First-principles data

[ωB97M-V//ωB97X-D3(BJ)] gas-phase reaction SiH2(OH)⁻ → SiH2⁻ + OH (remark: not checked against measurements): dissociation energy (T = 0 K) = 4.39 eV
[ωB97M-V//ωB97X-D3(BJ)] gas-phase reaction S3⁻ → S2 + S⁻, parent molecule: trisulfur (remark: not checked against measurements): dissociation energy (T = 0 K) = 2.90 eV
[ωB97M-V//ωB97X-D3(BJ)] gas-phase dissociation HfCl2(NMe2)2⁻ → HfCl(NMe2)2 + Cl⁻ (remark: not checked against measurements): dissociation energy (T = 0 K) = 2.03 eV
[ωB97M-V//ωB97X-D3(BJ)] dissociation of gas-phase AsH2I⁺ into AsH2⁺ and I (remark: not checked against measurements; the ion may have a lower form): dissociation energy (T = 0 K) = 1.94 eV